{"formula": "amorphous SiO2 surface with an OH density of 4.1 nm⁻²", "case": "reaction [C2H3O2]* + HfI4 → I* + [C2H3O2]HfI3 at a full inhibitor layer of acetic acid (bound by AcOH + OH* → C2H3O2* + H2O; 3.4 per nm²), less one molecule per cell,, in-plane cell area 1.45 nm², pressure of the gas 10 Pa", "xc": "transition-state theory on HSE06-D3(BJ)//r2SCAN+rVV10", "remark": "not checked against measurements; one patch of a glass that a learned potential made; the slab has a lower form; with estimated vibrations", "common logarithm of the net per-site reaction rate in s⁻¹ at 150 °C, competition from other reactions ignored": -7.9, "common logarithm of the net per-site reaction rate in s⁻¹ at 250 °C, competition from other reactions ignored": -3.9, "common logarithm of the net per-site reaction rate in s⁻¹ at 350 °C, competition from other reactions ignored": -2.3}